LiScSn (space group F-43m), temperature: 300, grain: 50, mass of: Li, mass: 14.0; Boltzmann equation in PET-MAD, on a structure that the potential relaxed and DFT didn't, with Li's mass set to 14; share of the lattice thermal conductivity that is tunnelling between modes at 300 K by the Boltzmann equation in a learned potential, with one element's mass changed: 1.32 %; share of the heat-carrying phonons' scattering that is by four-phonon collisions at 300 K by the Boltzmann equation in a learned potential, with one element's mass changed: 8.1 %; free path beyond which half of the heat is carried at 300 K by the Boltzmann equation in a learned potential, with one element's mass changed: 100.1 nm; lattice thermal conductivity along a at 300 K by the Boltzmann equation in a learned potential, with one element's mass changed: 7.96 W/(m K); lattice thermal conductivity along b at 300 K by the Boltzmann equation in a learned potential, with one element's mass changed: 7.96 W/(m K); lattice thermal conductivity along c at 300 K by the Boltzmann equation in a learned potential, with one element's mass changed: 7.96 W/(m K)
Zn2GeO4 (space group Fd-3m), temperature: 300, mass of: Zn, mass: 24.3; Boltzmann equation in PET-MAD, on a structure that the potential relaxed and DFT didn't, with Zn's mass set to 24.3; share of the lattice thermal conductivity that is tunnelling between modes at 300 K by the Boltzmann equation in a learned potential, with one element's mass changed: 5.23 %; share of the heat-carrying phonons' scattering that is by four-phonon collisions at 300 K by the Boltzmann equation in a learned potential, with one element's mass changed: 5.2 %; free path beyond which half of the heat is carried at 300 K by the Boltzmann equation in a learned potential, with one element's mass changed: 46.1 nm; lattice thermal conductivity along a at 300 K by the Boltzmann equation in a learned potential, with one element's mass changed: 14.20 W/(m K); lattice thermal conductivity along b at 300 K by the Boltzmann equation in a learned potential, with one element's mass changed: 14.20 W/(m K); lattice thermal conductivity along c at 300 K by the Boltzmann equation in a learned potential, with one element's mass changed: 14.20 W/(m K)
lanthanum rhodium oxide (space group Cmcm), temperature: 300, mass of: La, mass: 89.0; Boltzmann equation in PET-MAD, on a structure that the potential relaxed and DFT didn't, with La's mass set to 89; share of the lattice thermal conductivity that is tunnelling between modes at 300 K by the Boltzmann equation in a learned potential, with one element's mass changed: 1.52 %; share of the heat-carrying phonons' scattering that is by four-phonon collisions at 300 K by the Boltzmann equation in a learned potential, with one element's mass changed: 4.3 %; free path beyond which half of the heat is carried at 300 K by the Boltzmann equation in a learned potential, with one element's mass changed: 39.5 nm; lattice thermal conductivity along a at 300 K by the Boltzmann equation in a learned potential, with one element's mass changed: 24.44 W/(m K); lattice thermal conductivity along b at 300 K by the Boltzmann equation in a learned potential, with one element's mass changed: 13.11 W/(m K); lattice thermal conductivity along c at 300 K by the Boltzmann equation in a learned potential, with one element's mass changed: 18.07 W/(m K)
CuAlO2 (space group R-3m), temperature: 300, grain: 20, mass of: Cu, mass: 23.0; Boltzmann equation in PET-MAD, on a structure that the potential relaxed and DFT didn't, with Cu's mass set to 23; share of the lattice thermal conductivity that is tunnelling between modes at 300 K by the Boltzmann equation in a learned potential, with one element's mass changed: 0.33 %; share of the heat-carrying phonons' scattering that is by four-phonon collisions at 300 K by the Boltzmann equation in a learned potential, with one element's mass changed: 8.5 %; free path beyond which half of the heat is carried at 300 K by the Boltzmann equation in a learned potential, with one element's mass changed: 58.6 nm; lattice thermal conductivity along a at 300 K by the Boltzmann equation in a learned potential, with one element's mass changed: 54.94 W/(m K); lattice thermal conductivity along b at 300 K by the Boltzmann equation in a learned potential, with one element's mass changed: 54.94 W/(m K); lattice thermal conductivity along c at 300 K by the Boltzmann equation in a learned potential, with one element's mass changed: 82.41 W/(m K)